- Co (Fm-3m), interstitial-interstitial H–O complex, 108-site supercell, H–O distance 2.52 Å, 2 shared host neighbors, H coordinated by 6 Co and O by 6 Co: DFT-r2SCAN (remark: not checked against measurements; r2SCAN overstates cobalt's moment) binding energy (positive for attraction) 0.038 eV
- one Ca atom on free-standing monolayer GaS with one S vacancy in the upper face: rev-vdW-DF2 on r2SCAN+rVV10 geometries (remark: the same calculation in r2SCAN+rVV10 missed its lab check; a lower state that displaces an atom of the sheet isn't counted) adsorption energy at the most stable site, relative to the isolated atom (positive = bound) 2.49 eV, energy of the most strongly bound site measured from the adatom state on the pristine sheet -0.91 eV
- one Ca atom on a substrate-free 1T-HfS2 single layer with an isolated S vacancy in the upper atomic plane of S: RPBE on r2SCAN+rVV10 geometries (remark: the same calculation in r2SCAN+rVV10 missed its lab check; a site away from the opening is lower) adsorption energy at the most stable site, relative to the isolated atom (positive = bound) 2.69 eV, energy of the most strongly bound site measured from the adatom state on the pristine sheet 0.28 eV
- Ru (P6_3/mmc), interstitial-interstitial H–N complex, periodic simulation cell of 96 sites: DFT-r2SCAN (remark: not checked against measurements) binding energy of the lowest-energy configuration found (positive = attractive) 0.009 eV
- Cu (Fm-3m), interstitial C paired with V substituting for Cu, 108-site cell, d_pair = 1.83 Å, 4 host neighbors in common, CN(C–Cu) = 5: DFT-r2SCAN (remark: not checked against measurements) binding energy (positive for attraction) 0.994 eV
- Mo (Im-3m), Cl-H pair (Cl on Mo's site and interstitial H), 108-site supercell: PBEsol on rescaled r2SCAN geometries (remark: not checked against measurements) binding energy of the lowest-energy configuration found (positive = attractive) 0.576 eV
- single Nb atom on freestanding GaSe monolayer with one Se vacancy in the top Se layer: HSE06+rVV10 on r2SCAN+rVV10 geometries (remark: the same calculation in r2SCAN+rVV10 missed its lab check) adsorption energy at the most stable site, relative to the isolated atom (positive = bound) 5.90 eV, saddle-point energy for permeation relative to the free atom -2.18 eV, energy of the most strongly bound site measured from the adatom state on the pristine sheet -4.57 eV, E_TS for penetration vs. adatom on the pristine sheet -0.85 eV
- Pb adatom on suspended single-layer 1H-MoS2 with a single Nb_Mo substitution: RPBE on r2SCAN+rVV10 geometries (remark: the same calculation in r2SCAN+rVV10 missed its lab check) adsorption energy at the most stable site, relative to the isolated atom (positive = bound) 1.97 eV, saddle-point energy for permeation relative to the free atom 6.40 eV, energy of the most strongly bound site measured from the adatom state on the pristine sheet -1.37 eV, E_TS for penetration vs. adatom on the pristine sheet 6.99 eV
- NiAl (Pm-3m), defect pair of chlorine and off-center oxygen, each replacing one nickel atom,, CsCl-type structure, 108-site supercell, pair separation 2.65 Å, lattice-site separation 2.86 Å, 2 shared host neighbors, O coordinated by 4 Al and 1 Ni: DFT-r2SCAN (remark: not checked against measurements; may include binding to the vacancy beside O; the interaction reaches far, so further shells and periodic images may matter) binding energy (positive for attraction) 0.635 eV
- Ir (Fm-3m), Cu_Ir + N_i defect complex, 108-site cell, d_pair = 3.20 Å, 2 host neighbors in common, CN(N–Ir) = 4: RPBE on rescaled r2SCAN geometries (remark: not checked against measurements) binding energy (positive for attraction) 0.091 eV
- one Pt atom on free-standing pristine monolayer 1H-WSe2, at 6% biaxial tension: HSE06+rVV10 on r2SCAN+rVV10 geometries (remark: the same calculation in r2SCAN+rVV10 missed its lab check) adsorption energy at the most stable site, relative to the isolated atom (positive = bound) 4.45 eV, saddle-point energy for permeation relative to the free atom -2.76 eV
- lone calcium atom on a free-standing one-layer 1H-WSe2 membrane with a small pore of two neighbouring missing Se columns: rev-vdW-DF2 on r2SCAN+rVV10 geometries (remark: the same calculation in r2SCAN+rVV10 missed its lab check) adsorption energy at the most stable site, relative to the isolated atom (positive = bound) 3.33 eV, energy of the most strongly bound site measured from the adatom state on the pristine sheet -2.69 eV